DFT results

Formula & Space group & System & Functional & Remark & Result \\
\hline
aqueous reaction H2O + H14Si9 (SMILES [SiH2]1[SiH]2[SiH2][SiH]3[SiH2][SiH]1[SiH2][SiH]3[SiH2]2) → H16OSi9 (SMILES O[SiH]1[SiH2][SiH]2[SiH2][SiH2][SiH2][SiH]([SiH2]1)[SiH2]2) & - & 1 molar in pure water, molecules treated as undissociated, explicit solvent omitted & PBE0-D3(BJ)/SMD//B3LYP-D4 & checked against only a few measurements & reaction free energy at 25 °C -25.1 kJ mol⁻¹ \\
originally adsorbate-free diamond(100) with rows of non-buckled dimers in 2×1 order, with 4.0 F nm⁻² added by adsorption & - & reaction F(g) → F(surface), surface unit cell of 1.01 nm² & r²SCAN+rVV10 & this method missed its lab check on metals; r2SCAN+rVV10's magnetism here may be an artefact & average ΔE of reaction over the coverage range from zero to the present coverage -4.84 eV \\
gas-phase reaction HfCl4(PMe3) → HfCl4 + PMe3 & - & - & a collision-limit estimate on ωB97M-V//PBE0-D3(BJ) & not checked against measurements & log10(k∞,max/s⁻¹) at 200 °C 7.2; log10(k∞,max/s⁻¹) at 300 °C 9.2; log10(k∞,max/s⁻¹) at 400 °C 10.5 \\
O vacancy with 2 N in place of 2 O beside it near the interface of amorphous Al2O3 on bixbyite In2O3(001) & - & 0.1 angstroms inside the Al$_2$O$_3$ (amorphous) from interface 1 & TASK & one site in one model; includes a wider rearrangement of the stack; the same calculation in HSE06 missed its lab check & position of the +3/+2 defect level above the bixbyite In$_2$O$_3$ valence band maximum 0.43 eV; position of the +2/0 defect level above the bixbyite In$_2$O$_3$ valence band maximum 0.89 eV \\
unsupported (100) nanosheet comprising 6 cationic layers of orthorhombic Pca21-HfO$_2$ & - & polar axis c, 1×2 cell, bare, doped with 1 Al for Hf and 1 interstitial H per 51 Å² cell, dopants in the second cation layer & one-shot HSE06 on r²SCAN+rVV10 orbitals and geometries & the same calculation in r2SCAN+rVV10 missed its lab check; includes a lasting rearrangement of the host; the doped film is only metastable with the dopants in the middle & Al segregation energy ΔE$_{seg}$ (mid-film reference, negative when energetically preferred) -0.865 eV per Al \\
amorphous phase of InGaZnO$_4$ (3 K/ps quench) & - & Ga atom (bonded to 4 O; 3.74 Å from the defect) at interstitial H (charge -1; as a hydroxyl; nearest metals Ga at 2.6 Å, Ga at 2.6 Å, Zn at 3.1 Å, Zn at 3.1 Å and Zn at 3.2 Å) & HSE06 on r²SCAN geometries & such values missed their lab check; a learned potential made the glass; metals trap two of the electrons, and in HSE06 such forms are almost never as stable as charge +1; includes a lasting rearrangement of the glass & C_Q(⁷¹Ga) 12.4 MHz \\
bare Cu(111) & - & reaction OctSH → SH* + C8H17* (OctSH = 1-octanethiol), 1.48 nm² cell, gas at 10 Pa & transition-state theory on optB88-vdW//r²SCAN+rVV10 & r2SCAN+rVV10 missed its lab check on sticking probabilities; with estimated vibrations & decadic logarithm of the rate coefficient in s⁻¹ for reaction out of the adsorbed state at 250 °C 3.4 \\
Ta(NtBu)(NEt2)3 adsorbed on bare monoclinic HfO2(-111) & - & coverage 0.57 per nm², intact & rev-vdW-DF2//r²SCAN+rVV10 & not checked against measurements & E$_{ad}$ (negative values indicate attraction to the surface) -2.12 eV \\
SiH$_2$ on Ru(0001) with one hcp-hollow O per four surface Ru atoms in a (2×2) arrangement & - & molecularly adsorbed at 0.99 per nm² & rev-vdW-DF2 & not checked against measurements; a bond of the surface opens & E$_{ad}$ (negative values indicate attraction to the surface) -4.19 eV \\
fragmentation of adsorbed Si$_3$H$_8$ into SiH$_3$SiH$_2$ and SiH$_3$ adspecies on Si-terminated CoSi$_2$(111) & - & - & optB88-vdW//rev-vdW-DF2 & not checked against measurements; an adsorbed state has a lower form, perhaps behind a barrier; a bond is so stretched that an adsorbate may be little more than its pieces & ΔE$_r$ (each adsorbed species calculated separately) -1.42 eV \\
gaseous MoH2(SiH3)Cp & - & - & ωB97M-V//ωB97X-D3(BJ) & - & singlet energy relative to the triplet 22.1 kJ mol⁻¹ \\
amorphous Al$_2$O$_3$ with 7.2×10¹⁴ OH/cm² & - & reaction MoOF4 → MoOF3* + F* (with one of the surface's OH pulled off it and onto the Mo), 1.11 nm² surface unit cell & HSE06-D3(BJ)//r²SCAN+rVV10 & r2SCAN+rVV10 missed its lab check on barriers; one patch of a glass that a learned potential made; the slab has a lower form & TS energy relative to separated reactants -0.62 eV \\
c-In$_2$O$_3$ & - & iron substitutional on indium, charge +1, spin 2, on the In site with 6 O at a mean 2.19 Å, about C2 symmetry, nucleus: Fe with 6 O at 1.87 to 2.15 Å, part of the defect and with the most spin & HSE & transition-metal guests' couplings missed their lab check; the orbital term is left out, and may be large & isotropic hyperfine constant a of iron-57 -14.8 MHz; axial component T of the ⁵⁷Fe hyperfine tensor (A∥ = a$_{iso}$ + 2T) 2.50 MHz \\
unsupported (011) nanosheet comprising 8 cationic layers of orthorhombic Pca21-ZrO$_2$ & - & polar axis c, in-plane lattice relaxed, with areas as cut, with 1 × (OH⁻ added on the positive face and H⁺ added on the negative face) per 38 Å² cell & r²SCAN+rVV10 & not checked against measurements & interlayer relaxation between cation layers 1 and 2 relative to the bulk (numbered from the positive polar surface) -22.5 %; interlayer relaxation between cation layers 2 and 3 relative to the bulk (numbered from the positive polar surface) 12.0 %; interlayer relaxation between cation layers 3 and 4 relative to the bulk (numbered from the positive polar surface) -2.1 %; interlayer relaxation between cation layers 4 and 5 relative to the bulk (numbered from the positive polar surface) 3.2 %; interlayer relaxation between cation layers 5 and 6 relative to the bulk (numbered from the positive polar surface) -1.2 %; interlayer relaxation between cation layers 6 and 7 relative to the bulk (numbered from the positive polar surface) 5.4 % \\
reaction TiCpCl2* → TiCpCl* + Cl* on Si-terminated C49-TiSi2(021) (axes a < c < b) & - & - & optB88-vdW//rev-vdW-DF2 & the same calculation in rev-vdW-DF2 missed its lab check; the surface itself rearranges; a much lower path may exist & reaction barrier measured from the adsorbed reactant 1.13 eV \\
the reaction HCOOH* → COOH* + H* on Rh(111) precovered with 6.0 Cl per nm² & - & 1.01 nm² cell & r²SCAN+rVV10//rev-vdW-DF2 & the same calculation in rev-vdW-DF2 missed its lab check on clean surfaces' barriers; the slab's lower magnetic state isn't used; the clean surface's value is doubtful & E$_{TS}$(covered) − E$_{TS}$(clean), both relative to the gas phase 0.12 eV \\
TlCu$_4$Se$_3$ & P4/mmm & r²SCAN geometry & PBEsol + Boltzmann transport with a constant mean free path & the same calculation in r2SCAN missed its lab check; the mean Hall coefficient's sign depends on the scattering that is assumed; so anisotropic that a polycrystal's value can lie far from the mean & ordinary R$_H$ at 295 K (H ∥ a, low-field limit, negative if electron-like) 2.39 ×10⁻¹⁰ m³/C; low-field ordinary Hall coefficient R$_H$ at 295 K for B ∥ c 8.45 ×10⁻¹⁰ m³/C; ordinary Hall coefficient R$_0$ in the weak-field limit at 295 K, averaged over directions (negative for electron-like carriers) 4.41 ×10⁻¹⁰ m³/C \\
gaseous MoO2Cl(NEtMe) & - & name: chloro(ethylmethylamido)dioxomolybdenum & ωB97X-D3(BJ) & - & zero-point energy 3.261 eV \\
near-interface regular oxygen atom, a-SiO$_2$ on a-InGaZnO$_4$, model no. 2 & - & 5.7 Å into the amorphous SiO2 from interface 1, total charge +1, reaction: O-H → H on another O, sought towards the channel's middle & r²SCAN + harmonic transition-state theory & one path at one site in one model; may include a change elsewhere in the stack; only H's modes are counted; no tunnelling; not checked against measurements & factor by which the forward reaction is faster with hydrogen than with deuterium at 125 °C 2.8; factor by which the forward reaction is faster with hydrogen than with deuterium at 400 °C 2.0; KIE (k$_H$/k$_D$) of the reverse reaction at 125 °C 3.3; KIE (k$_H$/k$_D$) of the reverse reaction at 400 °C 2.2 \\
aqueous deprotonation reaction [RuF₂(H₂O)₄]⁺ → [RuF₂(OH)(H₂O)₃] + H⁺ & - & - & r²SCAN-D4/SMD//B3LYP-D4 with no outer waters and a literature proton hydration energy & the same calculation in ωB97M-V/SMD missed its lab check; the method's mean absolute error on like measurements is 4.0 log units & acid ionization constant (pK_a) at 25 °C 2.8 \\
methylated amorphous SiO$_2$ with 2.8 Si-CH$_3$/nm² and 1.4 OH/nm² (model of SiOCH) & - & reaction [C2H3O2]* + Ru(chd)(CO)3 → [C2H3O2]Ru(chd)(CO)2* + CO (Ru(chd)(CO)3 = tricarbonyl(1,3-cyclohexadiene)ruthenium) at a full inhibitor layer of acetic acid (bound by AcOH + OH* → C2H3O2* + H2O; 0.7 per nm²), lateral cell area 1.45 nm², under 10 Pa of gas & transition-state theory on rev-vdW-DF2//r²SCAN+rVV10 & not checked against measurements; an unconfirmed saddle; one patch of a glass that a learned potential made; the slab may have a lower form; with estimated vibrations & decadic logarithm of the rate coefficient in s⁻¹ for reaction out of the adsorbed state at 250 °C -4.2 \\
(10-12) facet of NbSi$_2$, Si-terminated, with adsorbed Si atoms & - & 1.53 nm² surface supercell & rev-vdW-DF2 & - & Φ at 11.7 adsorbates per nm² 4.70 eV; layer-averaged Bader charge of the adsorbates at a surface density of 11.7 nm⁻² -0.05 e; Φ at 13.7 adsorbates per nm² 4.68 eV; layer-averaged Bader charge of the adsorbates at a surface density of 13.7 nm⁻² -0.04 e \\
Si$_{0.5}$Ge$_{0.5}$(100)-(2×1), each dimer atom carrying one H, after 0.8 HCl per nm² have adsorbed & - & surface unit cell of 1.23 nm² & r²SCAN+rVV10 & a rebuilt layer, which a real surface needn't reach; one random arrangement of the alloy & initial mean Bader charge of surface Si later bonded to 1 added Cl 0.86 e; mean QTAIM (Bader) atomic charge of surface Si in the modified surface, 1 added Cl attached 0.82 e; initial average length of the back bonds to germanium and silicon left intact by the modification, for surface silicon that binds 1 of the introduced chlorine atoms 2.394 Å; average bond length d$_{avg}$ of unbroken back bonds to Ge and Si (modified surface, surface Si bonded to 1 added Cl) 2.399 Å \\
aqueous cleavage of the Hf-O bond of Hf(OH)3-OTi(OH)3 (a cluster model of doped or mixed HfO2) by HF2⁻ & - & plus 3 explicit H2O, etchant conc. 1 M, route beginning with attachment of the incoming group to the metal & LC-ωPBE-D3(BJ)/SMD//B3LYP-D4 & this method missed its lab check; the vibrations don't confirm a saddle; includes the metal's uptake of water; the metal may hold too few waters; forms with a further bridge, which can be much lower, were left out & Gibbs energy of activation Δ‡G for TS1 measured from the isolated reactants (formation of the Hf-F bond, 25 °C) -6.6 kJ mol⁻¹ \\
adsorbed CH$_2$CHNCH$_2$ on Si-terminated NiSi$_2$(111) & - & - & rev-vdW-DF2 & - & shortest C-Si distance (adsorbate C, surface Si) 1.95 Å; largest C-H bond length inside the adsorbate 1.11 Å; C–C bond length in the adsorbate 1.48 Å; largest C-N bond length inside the adsorbate 1.43 Å \\
GaN in the P63mc structure containing 6.1×10²⁰ zinc impurities per cubic centimeter on 1.39% of the gallium lattice positions & - & periodically repeated neutral dopants, lattice constants fixed at the undoped r2SCAN values, no SOC & LAK on r²SCAN geometries & not checked against measurements & E$_V$ − E$_F$ (undoped host with the same number of holes in jellium) 0.103 eV \\
gaseous Rh(CO)2(NO) & - & name: dicarbonyl(nitrosyl)rhodium & ωB97X-D3(BJ) & - & zero-point energy 0.621 eV; highest normal-mode frequency (harmonic) 2197 cm-1 \\
HCOOH* → HCO* + OH* on Ir(211) & - & - & RPBE//rev-vdW-DF2 & - & reaction barrier measured from the adsorbed reactant 0.70 eV; transition-state level on the energy profile, with the gas-phase reactant as zero 0.23 eV \\
Mo(PhEt)2 adsorbed on Mo(110) precovered with 4.6 O per nm² & - & 1.75 nm² cell, PhEt: ethylbenzene & rev-vdW-DF2 & - & shortest C-Mo distance (adsorbate C, surface Mo) 2.26 Å; shortest H-Mo distance (adsorbate H, surface Mo) 2.17 Å; d$_{max}$(C-C) within the adsorbate 1.53 Å; largest Mo-C bond length inside the adsorbate 2.43 Å \\
wurtzite AlN with Zn on 4.17% of the cation sites and Ta on 2.08% of the cation sites & - & stress-free, one quasi-random Al45Zn2TaN48 cell, uniform polarization reversal through the layered hexagonal structure & r²SCAN & not checked against measurements & switching barrier E$_b$ 221.9 meV per formula unit; energy difference between the reversed and initial states at fixed dopant positions 1.5 meV per formula unit; spontaneous polarization P$_s$ (half the switched charge along c) 133.2 μC/cm2 \\
S_Si at the (112)[1-10] symmetric tilt grain boundary in C11b WSi$_2$ & - & replacing Si at the most open boundary site, coverage of one solute atom per 0.82 nm² & r²SCAN & not checked against measurements & solute binding energy relative to a substitutional site in bulk WSi$_2$, negative if bound -0.51 eV \\
P21/c HfO$_2$ with 6.25% of the cations replaced by Si and 6.25% by Ce & - & fully relaxed Hf$_{28}$Si$_2$Ce$_2$O$_{64}$ supercell, one special quasi-random structure & r²SCAN & not checked against measurements & calculated band gap (counting any defect levels) 2.35 eV \\